Simulation summary

According to DFT-PBEsol, rhombohedral Y₂ScInO₆ (R3̄) has a median energy of optical transitions of 8.105 eV.